Relaxed structures from a DFT study of interstitial B at the Σ11 (113)[1-10] symmetric tilt grain boundary in fluorite CoSi2

They can include metastable forms and reference structures, such as a clean host or a free molecule. Learned potentials proposed many of the starting structures, and made any amorphous part.

A slab (60 Co and 120 Si atoms, net moment 1.5 μB), relaxed in r2SCAN with the first 26 atoms held:
180
Lattice="9.3966 6.233 0 -5.638 6.233 0 0 0 36.9" pbc="T T F"
Si 1.898 6.158 16.86
Si 3.777 12.391 16.86
Si -1.894 6.297 16.988
Si 5.623 6.297 16.988
Co -0.006 2.196 17.152
Co 1.874 8.429 17.152
Si -3.769 4.502 17.34
Si 3.748 4.502 17.34
Si -0.004 4.662 17.339
Si 1.875 10.895 17.339
Co -3.834 6.801 18.39
Co 3.683 6.801 18.39
Co 0.057 6.857 18.439
Co 7.574 6.857 18.439
Si -1.757 2.994 18.504
Si 1.75 2.966 18.503
Si 0.123 9.226 18.504
Si 3.63 9.199 18.503
Si -3.775 4.689 19.567
Si 3.742 4.689 19.567
Si 0.009 4.753 19.599
Si 1.889 10.986 19.599
Si -1.894 6.41 19.857
Si 5.624 6.41 19.857
Si 0.006 0.122 19.954
Si 1.886 6.355 19.954
Si 0.182 3.412 6.453
Si 1.847 9.506 6.484
Co 7.545 5.544 6.827
Co 0.029 5.599 6.882
Si 7.548 7.796 7.166
Si 0.106 7.895 7.238
Si 1.747 1.69 7.26
Si 3.642 7.956 7.28
Co -1.85 3.846 7.608
Si -5.632 6.235 7.938
Si -1.84 6.156 7.919
Si 1.935 6.177 7.934
Si 5.722 6.142 7.98
Co -1.938 8.375 8.255
Co 5.628 8.394 8.258
Co -0.067 2.268 8.502
Co 1.875 8.42 8.598
Si -3.829 4.41 8.669
Si 3.737 4.39 8.707
Si 0.081 4.516 8.824
Si 1.893 10.665 8.773
Si 1.889 2.734 9.607
Si -0.082 8.952 9.583
Si 3.805 8.976 9.625
Si -1.948 2.693 9.67
Co -1.922 4.987 9.904
Co 5.597 5.004 9.911
Co 3.805 11.27 9.911
Co 1.932 5.008 9.978
Si -1.899 7.268 10.33
Si 5.618 7.275 10.339
Si -0.009 1.039 10.408
Si 1.875 7.233 10.467
Si -0.021 5.579 11.134
Si 7.512 5.566 11.11
Si -3.742 5.576 11.174
Si 3.779 5.58 11.188
Co 1.89 1.592 11.598
Co -0.043 7.82 11.599
Co 3.782 7.839 11.618
Co 7.484 7.803 11.617
Si 3.769 10.129 11.949
Si -1.897 3.876 11.963
Si 1.892 3.875 11.975
Si 5.622 3.873 11.956
Si -0.01 2.157 12.793
Si -1.89 8.396 12.825
Si 1.865 8.396 12.792
Si 5.636 8.398 12.837
Co -0.009 4.466 13.115
Co 1.876 10.702 13.106
Co -3.761 4.456 13.174
Co 3.76 4.452 13.182
Si -3.768 6.72 13.611
Si 0 6.717 13.615
Si 3.753 6.717 13.619
Si 7.518 6.711 13.626
Si -1.878 5.027 14.349
Si 1.864 5.027 14.34
Si 5.645 5.025 14.346
Si 3.746 11.26 14.338
Co -0.005 1.047 14.876
Co -1.881 7.262 14.882
Co 1.873 7.282 14.874
Co 5.638 7.263 14.888
Si 3.761 3.314 15.136
Si -0.01 3.356 15.06
Si 5.641 9.549 15.135
Si 1.869 9.591 15.057
Si 1.946 1.595 16.058
Si 3.825 7.829 16.06
Si 7.436 7.85 16.079
Si -0.082 7.85 16.074
Co -1.856 3.929 16.4
Co 1.845 3.88 16.382
Co 5.661 3.929 16.398
Co 3.724 10.113 16.38
Co 1.869 4.017 20.518
Co -1.877 4.077 20.498
Co 5.641 4.078 20.5
Co 3.748 10.25 20.517
Si 1.877 1.738 20.763
Si -0.006 8 20.758
Si 3.76 7.971 20.758
Si 7.512 7.999 20.759
Si -0.012 3.452 21.746
Si 3.763 3.461 21.745
Si 1.868 9.688 21.747
Si 5.643 9.691 21.742
Co -1.882 7.416 21.932
Co 1.878 7.413 21.946
Co 5.636 7.414 21.93
Co -0.005 1.179 21.952
Si -1.888 5.171 22.518
Si 1.879 5.162 22.513
Si 5.631 5.171 22.522
Si 3.752 11.396 22.51
Si 3.761 6.847 23.203
Si -3.758 6.853 23.214
Si -0.004 6.856 23.212
Si 7.509 6.859 23.22
Co -3.769 4.593 23.718
Co 0.001 4.597 23.702
Co 3.755 4.596 23.728
Co 1.875 10.835 23.711
Si -0.012 2.299 24.017
Si -1.893 8.526 24.029
Si 1.878 8.536 24.005
Si 5.628 8.52 24.028
Si -1.875 4.011 24.872
Si 1.87 4.006 24.896
Si 5.64 4.032 24.899
Si 3.748 10.243 24.887
Co 1.839 1.721 25.239
Co 3.727 7.936 25.221
Co 0.022 7.978 25.221
Co 7.526 7.964 25.242
Si -3.779 5.711 25.701
Si 0.025 5.726 25.675
Si 3.752 5.698 25.726
Si 7.535 5.72 25.691
Si -1.884 7.371 26.369
Si 5.628 7.407 26.429
Si -0.018 1.169 26.506
Si 1.861 7.41 26.499
Co -1.828 5.147 26.869
Co 1.844 5.14 26.941
Co 5.679 5.172 26.937
Co 3.721 11.358 26.946
Si -1.872 2.869 27.234
Si 0.043 9.111 27.217
Si 3.696 9.062 27.169
Si 1.803 2.852 27.259
Si -3.677 4.648 28.02
Si -0.021 4.527 28.138
Si 3.772 4.563 28.075
Co -1.882 8.546 28.249
Si 1.81 10.782 28.174
Co 5.571 8.631 28.339
Co -0.056 2.276 28.58
Co 1.873 8.532 28.578
Si 0.04 0.058 28.93
Si -1.825 6.307 28.913
Si 1.963 6.281 28.867
Si 5.641 6.369 28.907
Co 3.788 10.209 29.233
Si 1.984 1.792 29.607
Si -0.11 8.092 29.561
Si 7.388 8.057 29.579
Si 3.789 7.93 29.684
Co -3.73 5.727 29.964
Co 3.786 5.677 30.02
Si 3.726 3.405 30.362
Si 5.818 9.772 30.392

A slab (1 B, 60 Co and 120 Si atoms, net moment 1.2 μB), relaxed in r2SCAN with the first 26 atoms held:
181
Lattice="9.3966 6.233 0 -5.638 6.233 0 0 0 36.9" pbc="T T F"
Si 1.898 6.158 16.86
Si 3.777 12.391 16.86
Si -1.894 6.297 16.988
Si 5.623 6.297 16.988
Co -0.006 2.196 17.152
Co 1.874 8.429 17.152
Si -3.769 4.502 17.34
Si 3.748 4.502 17.34
Si -0.004 4.662 17.339
Si 1.875 10.895 17.339
Co -3.834 6.801 18.39
Co 3.683 6.801 18.39
Co 0.057 6.857 18.439
Co 7.574 6.857 18.439
Si -1.757 2.994 18.504
Si 1.75 2.966 18.503
Si 0.123 9.226 18.504
Si 3.63 9.199 18.503
Si -3.775 4.689 19.567
Si 3.742 4.689 19.567
Si 0.009 4.753 19.599
Si 1.889 10.986 19.599
Si -1.894 6.41 19.857
Si 5.624 6.41 19.857
Si 0.006 0.122 19.954
Si 1.886 6.355 19.954
Si -0.134 3.51 6.369
Si 1.928 9.609 6.461
Co -0.247 5.738 6.831
B 7.648 5.313 7.074
Si 0.211 8.029 7.052
Si 3.778 8.318 7.101
Si 1.785 1.946 7.154
Si 7.518 8.184 7.213
Si 5.972 6.129 7.819
Si 1.648 6.177 7.853
Si -2.073 5.959 8.005
Si 3.692 12.348 7.987
Co -1.848 8.228 8.079
Co 5.612 8.349 8.327
Co -0.005 2.159 8.405
Co 3.813 6.417 8.373
Co 1.996 8.353 8.54
Si 3.785 4.183 8.567
Si -3.841 4.401 8.712
Si -0.035 4.465 8.737
Si 1.892 10.582 8.931
Si 1.934 2.714 9.548
Si -0.025 8.911 9.506
Si -1.901 2.712 9.635
Si 3.822 8.967 9.693
Co 1.996 5.03 9.826
Co 5.535 5.018 9.85
Co -1.916 4.964 9.998
Co 3.762 11.243 10.018
Si -1.886 7.256 10.279
Si -0.013 1.04 10.396
Si 5.624 7.265 10.393
Si 1.905 7.246 10.472
Si 0.025 5.562 11.087
Si 7.467 5.575 11.145
Si -3.758 5.573 11.198
Si 3.76 5.593 11.193
Co 1.907 1.621 11.559
Co -0.032 7.829 11.551
Co 7.501 7.814 11.614
Co 3.778 7.846 11.694
Si 1.902 3.9 11.906
Si 5.611 3.88 11.917
Si -1.9 3.858 11.999
Si 3.769 10.117 12.021
Si 0.012 2.161 12.78
Si -1.877 8.397 12.807
Si 1.847 8.398 12.811
Si 5.653 8.405 12.856
Co 0.018 4.47 13.087
Co 1.847 10.7 13.119
Co -3.757 4.462 13.208
Co 3.756 4.45 13.168
Si -3.76 6.732 13.588
Si -0.002 6.722 13.584
Si 7.52 6.716 13.626
Si 3.751 6.709 13.652
Si -1.853 5.031 14.343
Si 1.869 5.025 14.335
Si 3.734 11.267 14.348
Si 5.633 5.024 14.35
Co 0.002 1.052 14.869
Co -1.877 7.265 14.872
Co 1.861 7.273 14.878
Co 5.642 7.257 14.898
Si -0.002 3.361 15.05
Si 3.759 3.312 15.129
Si 1.862 9.586 15.065
Si 5.642 9.543 15.151
Si 1.948 1.594 16.052
Si -0.085 7.849 16.075
Si 3.821 7.829 16.058
Si 7.441 7.851 16.081
Co -1.853 3.933 16.395
Co 1.845 3.878 16.38
Co 5.658 3.927 16.401
Co 3.723 10.114 16.384
Co 1.869 4.016 20.518
Co -1.876 4.079 20.499
Co 5.64 4.078 20.499
Co 3.748 10.249 20.518
Si 1.879 1.738 20.759
Si -0.006 8 20.757
Si 3.758 7.971 20.759
Si 7.512 8 20.758
Si -0.013 3.453 21.745
Si 3.764 3.459 21.744
Si 1.866 9.686 21.745
Si 5.643 9.692 21.744
Co -0.003 1.18 21.949
Co -1.881 7.415 21.931
Co 1.876 7.413 21.95
Co 5.636 7.415 21.931
Si -1.888 5.171 22.521
Si 1.877 5.164 22.509
Si 5.63 5.171 22.52
Si 3.756 11.397 22.509
Si -3.757 6.848 23.203
Si 3.76 6.849 23.203
Si -0.007 6.861 23.22
Si 7.511 6.861 23.22
Co -3.765 4.593 23.724
Co -0.001 4.601 23.704
Co 3.752 4.593 23.724
Co 1.878 10.835 23.704
Si -0.01 2.302 24.013
Si -1.891 8.521 24.03
Si 1.87 8.535 24.013
Si 5.626 8.521 24.029
Si -1.874 4.028 24.89
Si 1.869 4.009 24.887
Si 5.643 4.027 24.889
Si 3.748 10.242 24.887
Co 1.844 1.705 25.224
Co 3.723 7.937 25.224
Co 0.012 7.976 25.238
Co 7.529 7.976 25.238
Si -3.77 5.705 25.711
Si 0.033 5.728 25.675
Si 3.747 5.705 25.711
Si 7.55 5.729 25.675
Si -1.886 7.408 26.418
Si 5.632 7.407 26.418
Si -0.024 1.167 26.505
Si 1.855 7.4 26.505
Co 1.842 5.125 26.947
Co -1.815 5.177 26.904
Co 5.702 5.177 26.904
Co 3.721 11.358 26.946
Si 1.808 2.824 27.175
Si -1.876 2.875 27.232
Si 0.004 9.108 27.232
Si 3.687 9.057 27.175
Si -3.681 4.613 28.012
Si 3.836 4.613 28.012
Si -0.068 4.551 28.167
Si 1.812 10.784 28.167
Co -1.944 8.599 28.337
Co 5.573 8.599 28.337
Co -0.043 2.299 28.575
Co 1.837 8.532 28.575
Si 0.011 0.06 28.933
Si -1.862 6.331 28.938
Si 1.89 6.294 28.933
Si 5.656 6.331 28.938
Co 1.913 3.967 29.23
Co 3.792 10.2 29.229
Si 1.911 1.695 29.65
Si 3.79 7.928 29.65
Si -0.124 8.046 29.569
Si 7.393 8.047 29.569
Co -3.761 5.688 29.964
Co 3.756 5.688 29.964
Si 3.923 3.505 30.415
Si 5.802 9.738 30.415

A slab (60 Co and 120 Si atoms, net moment 1.2 μB), relaxed in r2SCAN with the first 26 atoms held:
180
Lattice="9.3966 6.233 0 -5.638 6.233 0 0 0 36.9" pbc="T T F"
Si 1.898 6.158 16.86
Si 3.777 12.391 16.86
Si -1.894 6.297 16.988
Si 5.623 6.297 16.988
Co -0.006 2.196 17.152
Co 1.874 8.429 17.152
Si -3.769 4.502 17.34
Si 3.748 4.502 17.34
Si -0.004 4.662 17.339
Si 1.875 10.895 17.339
Co -3.834 6.801 18.39
Co 3.683 6.801 18.39
Co 0.057 6.857 18.439
Co 7.574 6.857 18.439
Si -1.757 2.994 18.504
Si 1.75 2.966 18.503
Si 0.123 9.226 18.504
Si 3.63 9.199 18.503
Si -3.775 4.689 19.567
Si 3.742 4.689 19.567
Si 0.009 4.753 19.599
Si 1.889 10.986 19.599
Si -1.894 6.41 19.857
Si 5.624 6.41 19.857
Si 0.006 0.122 19.954
Si 1.886 6.355 19.954
Si 1.71 9.552 6.401
Si -0.152 3.312 6.555
Co -0.172 5.605 6.742
Si 0.08 7.908 7.139
Si 3.666 8.333 7.067
Si 1.605 1.766 7.289
Si 7.629 7.933 7.312
Si 1.692 6.157 7.775
Si 5.979 6.109 7.901
Si -0.017 0.198 8.038
Si -2.021 5.961 7.956
Co -1.955 8.222 8.197
Co 3.805 6.406 8.343
Co 5.534 8.301 8.272
Si 3.764 4.19 8.549
Co 1.922 8.32 8.528
Si -3.746 4.35 8.675
Si 0.058 4.615 8.729
Si 1.874 10.579 8.697
Co -0.101 2.421 8.815
Si -0.058 8.898 9.541
Si -2.134 2.671 9.64
Si 1.976 2.774 9.596
Si 3.773 8.929 9.653
Co 5.56 5.013 9.835
Co 3.762 11.232 9.81
Co 2.028 5.095 9.851
Co -1.832 4.889 9.991
Si -1.884 7.203 10.301
Si 5.578 7.242 10.393
Si -0.012 0.942 10.49
Si 1.889 7.291 10.489
Si -3.749 5.546 11.129
Si 7.487 5.539 11.082
Si 0.06 5.585 11.115
Si 3.783 5.596 11.2
Co 1.902 1.599 11.571
Co -0.053 7.828 11.588
Co 7.481 7.785 11.621
Co 3.777 7.862 11.692
Si 1.919 3.9 11.917
Si 5.613 3.873 11.91
Si 3.759 10.146 11.936
Si -1.901 3.834 12.023
Si 0 2.146 12.803
Si -1.891 8.401 12.822
Si 1.846 8.4 12.814
Si 5.642 8.402 12.864
Co 0.02 4.452 13.086
Co 1.857 10.707 13.088
Co -3.774 4.468 13.161
Co 3.766 4.46 13.171
Si -3.763 6.724 13.601
Si -0.006 6.71 13.597
Si 7.518 6.708 13.638
Si 3.75 6.719 13.652
Si -1.866 5.025 14.336
Si 1.871 5.026 14.336
Si 5.641 5.027 14.349
Si 3.735 11.26 14.337
Co -0.002 1.047 14.874
Co -1.882 7.26 14.877
Co 1.857 7.275 14.879
Co 5.646 7.264 14.899
Si 3.763 3.312 15.13
Si -0.005 3.358 15.055
Si 1.867 9.594 15.053
Si 5.637 9.558 15.133
Si 1.947 1.593 16.057
Si -0.087 7.849 16.079
Si 3.822 7.83 16.058
Si 7.439 7.854 16.085
Co -1.855 3.935 16.391
Co 1.846 3.88 16.379
Co 5.661 3.927 16.398
Co 3.722 10.113 16.38
Co 1.869 4.016 20.517
Co -1.876 4.078 20.498
Co 5.641 4.079 20.499
Co 3.748 10.249 20.518
Si 1.879 1.738 20.759
Si -0.006 8 20.758
Si 3.758 7.971 20.758
Si 7.511 8 20.758
Si -0.013 3.454 21.745
Si 3.764 3.46 21.744
Si 1.866 9.688 21.745
Si 5.644 9.693 21.745
Co -0.004 1.181 21.95
Co -1.881 7.416 21.93
Co 1.876 7.414 21.949
Co 5.635 7.416 21.93
Si -1.888 5.172 22.52
Si 1.877 5.165 22.509
Si 5.629 5.172 22.52
Si 3.756 11.398 22.509
Si -3.757 6.85 23.203
Si 3.76 6.85 23.203
Si -0.006 6.863 23.221
Si 7.51 6.863 23.22
Co -3.765 4.595 23.724
Co -0.001 4.603 23.703
Co 3.752 4.595 23.724
Co 1.878 10.836 23.704
Si -0.01 2.303 24.013
Si -1.891 8.523 24.029
Si 1.869 8.536 24.013
Si 5.626 8.523 24.029
Si -1.874 4.029 24.89
Si 1.868 4.011 24.887
Si 5.643 4.029 24.89
Si 3.748 10.244 24.887
Co 1.843 1.706 25.224
Co 3.723 7.94 25.224
Co 0.012 7.978 25.238
Co 7.529 7.978 25.238
Si -3.77 5.707 25.711
Si 0.032 5.73 25.675
Si 3.747 5.707 25.711
Si 7.55 5.73 25.675
Si -1.886 7.41 26.418
Si 5.631 7.409 26.417
Si -0.024 1.169 26.505
Si 1.855 7.402 26.505
Co 1.841 5.128 26.946
Co -1.816 5.179 26.904
Co 5.702 5.179 26.904
Co 3.721 11.361 26.946
Si 1.808 2.826 27.175
Si -1.876 2.877 27.231
Si 0.003 9.111 27.232
Si 3.687 9.059 27.175
Si -3.681 4.615 28.012
Si 3.836 4.615 28.012
Si -0.068 4.553 28.167
Si 1.812 10.787 28.166
Co -1.945 8.602 28.338
Co 5.573 8.601 28.336
Co -0.043 2.3 28.575
Co 1.836 8.535 28.575
Si 0.01 0.062 28.933
Si -1.861 6.333 28.938
Si 1.889 6.297 28.932
Si 5.655 6.334 28.938
Co 1.912 3.97 29.23
Co 3.792 10.203 29.229
Si 1.911 1.696 29.649
Si 3.79 7.931 29.65
Si -0.124 8.049 29.569
Si 7.393 8.049 29.569
Co -3.761 5.689 29.964
Co 3.755 5.691 29.964
Si 3.923 3.509 30.415
Si 5.801 9.739 30.415

A slab (1 B, 60 Co and 120 Si atoms), relaxed in r2SCAN with the first 26 atoms held:
181
Lattice="9.3966 6.233 0 -5.638 6.233 0 0 0 36.9" pbc="T T F"
Si 1.898 6.158 16.86
Si 3.777 12.391 16.86
Si -1.894 6.297 16.988
Si 5.623 6.297 16.988
Co -0.006 2.196 17.152
Co 1.874 8.429 17.152
Si -3.769 4.502 17.34
Si 3.748 4.502 17.34
Si -0.004 4.662 17.339
Si 1.875 10.895 17.339
Co -3.834 6.801 18.39
Co 3.683 6.801 18.39
Co 0.057 6.857 18.439
Co 7.574 6.857 18.439
Si -1.757 2.994 18.504
Si 1.75 2.966 18.503
Si 0.123 9.226 18.504
Si 3.63 9.199 18.503
Si -3.775 4.689 19.567
Si 3.742 4.689 19.567
Si 0.009 4.753 19.599
Si 1.889 10.986 19.599
Si -1.894 6.41 19.857
Si 5.624 6.41 19.857
Si 0.006 0.122 19.954
Si 1.886 6.355 19.954
Si -0.133 3.511 6.369
Si 1.929 9.608 6.46
Co -0.246 5.738 6.832
B 7.647 5.311 7.073
Si 0.212 8.029 7.052
Si 3.778 8.317 7.101
Si 1.785 1.946 7.154
Si 7.518 8.19 7.213
Si 5.972 6.129 7.816
Si 1.649 6.176 7.853
Si -2.073 5.959 8.006
Si 3.69 12.349 7.987
Co -1.848 8.228 8.079
Co 5.612 8.349 8.327
Co -0.005 2.159 8.405
Co 3.814 6.416 8.373
Co 1.996 8.352 8.541
Si 3.786 4.183 8.567
Si -3.841 4.402 8.71
Si -0.035 4.465 8.737
Si 1.892 10.582 8.931
Si 1.934 2.714 9.549
Si -0.024 8.911 9.506
Si -1.901 2.712 9.636
Si 3.823 8.967 9.693
Co 1.997 5.03 9.826
Co 5.536 5.018 9.85
Co -1.916 4.964 9.998
Co 3.762 11.244 10.018
Si -1.886 7.255 10.279
Si -0.013 1.04 10.396
Si 5.624 7.265 10.393
Si 1.905 7.246 10.473
Si 0.026 5.562 11.087
Si 7.468 5.575 11.145
Si -3.758 5.573 11.197
Si 3.761 5.593 11.193
Co 1.907 1.622 11.56
Co -0.032 7.829 11.552
Co 7.501 7.814 11.614
Co 3.778 7.846 11.694
Si 1.902 3.9 11.906
Si 5.611 3.88 11.917
Si -1.9 3.858 12
Si 3.769 10.117 12.021
Si 0.012 2.161 12.78
Si -1.877 8.397 12.807
Si 1.847 8.398 12.811
Si 5.654 8.405 12.856
Co 0.018 4.469 13.088
Co 1.847 10.7 13.119
Co -3.757 4.462 13.208
Co 3.756 4.45 13.168
Si -3.76 6.732 13.588
Si -0.002 6.722 13.585
Si 7.52 6.716 13.626
Si 3.751 6.709 13.652
Si -1.853 5.031 14.343
Si 1.869 5.025 14.335
Si 3.734 11.266 14.348
Si 5.633 5.024 14.35
Co 0.002 1.052 14.869
Co -1.877 7.265 14.872
Co 1.861 7.273 14.878
Co 5.642 7.257 14.898
Si -0.002 3.361 15.05
Si 3.759 3.312 15.129
Si 1.862 9.586 15.064
Si 5.642 9.543 15.151
Si 1.948 1.594 16.052
Si -0.085 7.849 16.075
Si 3.821 7.829 16.058
Si 7.441 7.851 16.081
Co -1.853 3.932 16.395
Co 1.845 3.878 16.38
Co 5.658 3.927 16.401
Co 3.723 10.114 16.384
Co 1.869 4.016 20.518
Co -1.876 4.079 20.499
Co 5.64 4.078 20.499
Co 3.748 10.249 20.518
Si 1.879 1.738 20.759
Si -0.006 8 20.757
Si 3.758 7.971 20.759
Si 7.511 8 20.758
Si -0.013 3.453 21.745
Si 3.764 3.459 21.744
Si 1.866 9.686 21.745
Si 5.643 9.692 21.744
Co -0.004 1.18 21.95
Co -1.882 7.415 21.93
Co 1.876 7.413 21.95
Co 5.636 7.415 21.93
Si -1.888 5.171 22.521
Si 1.877 5.164 22.509
Si 5.63 5.171 22.52
Si 3.756 11.396 22.509
Si -3.757 6.849 23.203
Si 3.76 6.849 23.203
Si -0.007 6.861 23.22
Si 7.511 6.861 23.22
Co -3.765 4.593 23.724
Co -0.002 4.601 23.704
Co 3.752 4.594 23.724
Co 1.878 10.834 23.703
Si -0.01 2.301 24.013
Si -1.891 8.521 24.03
Si 1.869 8.535 24.013
Si 5.626 8.521 24.03
Si -1.874 4.027 24.891
Si 1.869 4.009 24.887
Si 5.643 4.027 24.89
Si 3.748 10.242 24.886
Co 1.844 1.705 25.224
Co 3.723 7.937 25.224
Co 0.011 7.976 25.238
Co 7.529 7.976 25.238
Si -3.77 5.705 25.711
Si 0.033 5.728 25.675
Si 3.747 5.705 25.711
Si 7.55 5.728 25.675
Si -1.886 7.407 26.418
Si 5.631 7.407 26.418
Si -0.024 1.166 26.504
Si 1.855 7.399 26.504
Co 1.842 5.125 26.945
Co -1.815 5.177 26.905
Co 5.702 5.176 26.905
Co 3.722 11.358 26.945
Si 1.807 2.823 27.177
Si -1.875 2.874 27.232
Si 0.004 9.107 27.232
Si 3.686 9.056 27.177
Si -3.681 4.613 28.015
Si 3.836 4.613 28.015
Si -0.067 4.548 28.166
Si 1.812 10.782 28.166
Co -1.945 8.599 28.337
Co 5.573 8.599 28.337
Co -0.043 2.295 28.576
Co 1.836 8.529 28.575
Si 0.014 0.059 28.932
Si -1.862 6.331 28.939
Si 1.894 6.292 28.932
Si 5.656 6.331 28.939
Co 1.912 3.969 29.229
Co 3.791 10.202 29.229
Si -0.125 8.045 29.567
Si 7.393 8.045 29.567
Si 1.913 1.697 29.658
Si 3.792 7.93 29.658
Co -3.759 5.687 29.97
Co 3.759 5.687 29.97
Si 3.92 3.502 30.417
Si 5.799 9.735 30.417

A slab (1 B, 60 Co and 120 Si atoms, net moment 0.2 μB), relaxed in r2SCAN with the first 26 atoms held:
181
Lattice="9.3966 6.233 0 -5.638 6.233 0 0 0 36.9" pbc="T T F"
Si 1.898 6.158 16.86
Si 3.777 12.391 16.86
Si -1.894 6.297 16.988
Si 5.623 6.297 16.988
Co -0.006 2.196 17.152
Co 1.874 8.429 17.152
Si -3.769 4.502 17.34
Si 3.748 4.502 17.34
Si -0.004 4.662 17.339
Si 1.875 10.895 17.339
Co -3.834 6.801 18.39
Co 3.683 6.801 18.39
Co 0.057 6.857 18.439
Co 7.574 6.857 18.439
Si -1.757 2.994 18.504
Si 1.75 2.966 18.503
Si 0.123 9.226 18.504
Si 3.63 9.199 18.503
Si -3.775 4.689 19.567
Si 3.742 4.689 19.567
Si 0.009 4.753 19.599
Si 1.889 10.986 19.599
Si -1.894 6.41 19.857
Si 5.624 6.41 19.857
Si 0.006 0.122 19.954
Si 1.886 6.355 19.954
Si 0.387 3.298 6.506
Si 1.782 9.523 6.495
Co 7.502 5.567 6.768
Co 0.339 5.47 7.017
Si 7.558 7.779 7.208
Si 0.112 7.873 7.231
Si 3.668 8.162 7.205
Si 1.734 1.508 7.274
Co -1.75 3.838 7.569
B 1.962 4.58 7.761
Si -1.659 6.121 7.878
Si 5.689 6.179 7.941
Si 2.101 6.549 7.901
Si 3.751 12.392 7.9
Co -1.94 8.29 8.249
Co 5.643 8.429 8.251
Co -0.086 2.15 8.563
Si 3.798 4.325 8.616
Si -3.794 4.421 8.677
Co 1.868 8.581 8.688
Si 1.882 10.785 8.739
Si 0.043 4.345 8.942
Si 1.887 2.663 9.618
Si -0.13 8.945 9.591
Si 3.85 8.989 9.635
Si -1.96 2.681 9.668
Co -1.919 4.991 9.898
Co 1.964 5.005 9.853
Co 5.561 5.016 9.873
Co 3.793 11.256 9.919
Si -1.896 7.245 10.345
Si 5.614 7.28 10.332
Si -0.006 1.001 10.462
Si 1.881 7.234 10.467
Si 0.008 5.58 11.12
Si 7.489 5.561 11.113
Si -3.743 5.569 11.175
Si 3.759 5.584 11.18
Co 1.898 1.588 11.622
Co -0.04 7.82 11.592
Co 3.78 7.832 11.621
Co 7.48 7.8 11.624
Si 1.899 3.884 11.935
Si 5.614 3.881 11.94
Si -1.9 3.874 11.963
Si 3.767 10.125 11.957
Si -0.012 2.157 12.8
Si -1.883 8.397 12.833
Si 1.866 8.396 12.796
Si 5.633 8.396 12.842
Co 0.001 4.471 13.094
Co 1.867 10.698 13.102
Co -3.761 4.453 13.176
Co 3.754 4.457 13.168
Si -3.766 6.714 13.624
Si 0 6.719 13.616
Si 3.752 6.718 13.623
Si 7.517 6.708 13.632
Si -1.87 5.024 14.343
Si 1.864 5.026 14.336
Si 5.638 5.023 14.343
Si 3.742 11.258 14.337
Co -0.007 1.047 14.879
Co -1.879 7.261 14.885
Co 1.872 7.281 14.873
Co 5.637 7.26 14.889
Si 3.761 3.317 15.131
Si -0.007 3.36 15.052
Si 5.641 9.548 15.136
Si 1.869 9.591 15.057
Si 1.947 1.595 16.061
Si 3.824 7.829 16.061
Si -0.083 7.851 16.078
Si 7.434 7.85 16.083
Co -1.855 3.93 16.397
Co 1.845 3.879 16.379
Co 5.66 3.93 16.397
Co 3.724 10.114 16.381
Co 1.869 4.017 20.518
Co -1.876 4.078 20.498
Co 5.641 4.078 20.5
Co 3.748 10.25 20.517
Si 1.877 1.738 20.764
Si -0.006 8 20.758
Si 3.76 7.971 20.758
Si 7.512 7.999 20.759
Si -0.012 3.453 21.746
Si 3.763 3.46 21.745
Si 1.868 9.688 21.747
Si 5.643 9.691 21.742
Co -1.882 7.416 21.932
Co 1.877 7.413 21.946
Co 5.636 7.414 21.93
Co -0.005 1.179 21.952
Si -1.888 5.171 22.518
Si 1.879 5.162 22.513
Si 5.631 5.171 22.522
Si 3.753 11.396 22.51
Si 3.761 6.847 23.203
Si -3.758 6.853 23.214
Si -0.004 6.856 23.212
Si 7.509 6.859 23.22
Co -3.768 4.592 23.718
Co 0.001 4.597 23.702
Co 3.755 4.596 23.728
Co 1.875 10.835 23.71
Si -0.012 2.299 24.017
Si -1.893 8.526 24.029
Si 1.878 8.536 24.005
Si 5.628 8.52 24.028
Si -1.875 4.011 24.872
Si 1.871 4.006 24.896
Si 5.64 4.032 24.899
Si 3.748 10.243 24.886
Co 1.839 1.721 25.239
Co 3.728 7.936 25.221
Co 0.022 7.977 25.221
Co 7.526 7.964 25.242
Si -3.779 5.711 25.701
Si 0.025 5.726 25.675
Si 3.752 5.698 25.726
Si 7.535 5.721 25.691
Si -1.884 7.371 26.369
Si 5.628 7.407 26.429
Si -0.018 1.169 26.506
Si 1.861 7.41 26.499
Co -1.828 5.147 26.869
Co 1.844 5.14 26.941
Co 5.679 5.172 26.937
Co 3.721 11.358 26.945
Si -1.872 2.87 27.234
Si 0.043 9.112 27.217
Si 3.696 9.062 27.169
Si 1.803 2.852 27.259
Si -3.677 4.648 28.019
Si -0.021 4.527 28.138
Si 3.772 4.563 28.075
Co -1.881 8.546 28.249
Si 1.81 10.783 28.174
Co 5.571 8.631 28.34
Co -0.056 2.275 28.58
Co 1.873 8.533 28.578
Si 0.04 0.058 28.929
Si -1.825 6.307 28.913
Si 1.963 6.281 28.868
Si 5.641 6.369 28.906
Co 3.789 10.21 29.233
Si 1.984 1.792 29.607
Si -0.109 8.09 29.56
Si 7.388 8.057 29.579
Si 3.789 7.93 29.684
Co -3.73 5.728 29.964
Co 3.786 5.678 30.019
Si 3.726 3.405 30.361
Si 5.818 9.773 30.392
